Calculated properties

r2SCAN meta-GGA gives NaTmSe2O8 (#2) a minimum Se–O interatomic distance of 1.61 angstrom, a minimum Tm–O interatomic distance of 2.27 angstrom and a minimum Na–O interatomic distance of 2.28 angstrom.